According to r2SCAN meta-GGA, fcc Rh(100) with one adsorbed O atom per cell (116 Å² surface cell) has an average Rh-O bonding distance, added atoms to substrate atoms of 2.13 Å.